Calculated properties

Task: estimate the transition-state theory on ωB97M-V//r2SCAN+rVV10 result for the reaction [C6H5O3P]H* + Hf(NMe2)4 → [C6H5O3P]Hf(NMe2)3* + HNMe2 (Hf(NMe2)4 = tetrakis(dimethylamido)hafnium) at a full inhibitor layer of phenylphosphonic acid (bound by PhPO3H2 + OH* → PC6H5O3* + H* + H2O; 3.3 per nm²) on a-HfO$_{2}$ (6.7 OH/nm²) (1.19 nm² cell, gas at 10 Pa) (remark: not checked against measurements; from a constrained structure, not a true saddle; one patch of a glass that a learned potential made; the top may be a constrained point on the way into the layer; with estimated vibrations).
Answer: Arrhenius activation energy of the reaction from the adsorbed state (250 °C) 1.09 eV, log10 of the rate constant of the reaction from the adsorbed state in s⁻¹ (250 °C) -0.7, log10 of the reverse rate constant in s⁻¹ (250 °C) 6.6 and log10 of the reaction probability per collision (250 °C) -9.5

Q: What does transition-state theory on ωB97M-V//r2SCAN+rVV10 give for the reaction [C6H5O]* + Ru(EtCp)2 → EtCp* + [C6H5O]Ru(EtCp) (Ru(EtCp)2 = bis(ethylcyclopentadienyl)ruthenium) at a full inhibitor layer of phenol (bound by phenol + OH* → C6H5O* + H2O; 4.1 per nm²), less one molecule per cell, on amorphous SiO2 with 4.1 OH per nm² (1.45 nm² cell, gas at 10 Pa) (remark: not checked against measurements; from a constrained structure, not a true saddle; one patch of a glass that a learned potential made; the slab has a lower form; with estimated vibrations)?
A: The Arrhenius activation energy of the reaction from the adsorbed state (250 °C) is 4.75 eV, the log10 of the rate constant of the reaction from the adsorbed state in s⁻¹ (250 °C) is -34.7 and the log10 of the reaction probability per collision (250 °C) is -43.6.